Computed values

Nb2Sn3Ge [Fdd2], +2.4% uniaxial strain along [001], other dimensions held | PBEsol | density of states within about 0.4 eV of the Fermi energy 0.526 states/eV per atom | strain energy per atom 6.901 meV atom⁻¹ | longitudinal stress in uniaxial tension (+) or compression (−) 4.119 GPa